Calculated properties

Within r2SCAN, Cs2TiCl2Br4 [I4/mmm] is found to have a theoretical E$_{g}$ of 1.8 eV.
Within HSE06+D3(BJ), C4H6Se [C2/c] is found to have a theoretical E$_{g}$ of 2.6 eV.
Pb$_{3}$Hg$_{5}$S$_{7}$Se [P3m1] was studied in B3LYP (remark: doubtful), where its theoretical E$_{g}$ equals 0.9 eV.
corundum-type In$_{2}$S$_{3}$ was studied in HSE06, where its theoretical E$_{g}$ equals 1.4 eV. In the lab, In2S3 (β, I41/amd) shows a band gap of 2.1 eV (indirect).
Within optB88-vdW, HfSnSe4 [P-3m1] (+2% biaxial strain in the (0001) plane) is found to have a theoretical E$_{g}$ of 0.3 eV.
Within HSE06, In$_{4}$P$_{2}$BiSb [Pmm2] is found to have a theoretical E$_{g}$ of 0.0 eV.
Within r2SCAN, K$_{4}$Ca$_{4}$AsP$_{3}$ [P$\bar{1}$] is found to have a theoretical E$_{g}$ of 2.1 eV.
Within vdW-DF-C09, SbAs$_{3}$Se$_{6}$ [P2$_{1}$/m] is found to have a theoretical E$_{g}$ of 0.5 eV.
Within r2SCAN, Heusler FeCo$_{2}$Ge [Fm$\bar{3}$m] (-2% equibiaxial strain in (110)) is found to have a theoretical E$_{g}$ of 0.0 eV.
TaNbPt$_{3}$ [P4mm] was studied in r2SCAN+rVV10, where its theoretical E$_{g}$ equals 0.0 eV.
Within r2SCAN, Sc$_{2}$Ru$_{4}$GaTl [P4/mmm] is found to have a theoretical E$_{g}$ of 0.0 eV.
B-Ta$_{2}$O$_{5}$ (-3% uniaxial strain parallel to [100]) was studied in HSE06, where its theoretical E$_{g}$ equals 4.9 eV. Measurements on unstrained Ta2O5 (phase not stated) find a band gap of 3.9 eV.